First-principles data

We ran GGA-PBEsol on oxygen solute at the Σ11[1-10](113) symmetrical tilt grain boundary in face-centered cubic gold (areal solute density 1/0.71 nm⁻²) (remark: the same calculation in r2SCAN missed its lab check) and found that its ΔE_seg for the lowest-energy segregation site, bulk Au interstitial reference (negative = attractive) is -0.46 eV.